Calculated properties

## α-cristobalite SiO2(101) surface with 4.9 single silanol groups per nm², surface O atom (bonded to H and Si, and to P of the adsorbate; donating an H bond to O; level with the adsorbate-free surface's top heavy atom) beside intact adsorbed PF5, coverage 0.61 × 10¹⁴ cm⁻²
PBEsol ΔSCF on r²SCAN+rVV10 geometries results
remark: its lab check passed, but had no case like this; at best metastable, as a reacted form is lower
EB(O 1s) (adsorbate-free surface E_vac = 0, calibrated to one experimental line): 539.75 eV
O 1s binding energy shift relative to the substrate peak: 1.81 eV